| compound | system | functional | shortest bond from adsorbate Mo to surface As [angstrom] | largest adsorption-induced change in Mo-Cl bond length [angstrom] | largest adsorption-induced change in Mo-O bond length [angstrom] |
|---|---|---|---|---|---|
| MoO2Cl2 on GaAs(100)-(2×2) capped by As-S mixed dimers | non-dissociative adsorption, θ = 0.78 nm⁻² | r2SCAN+rVV10 | 2.67 | 0.201 | 0.012 |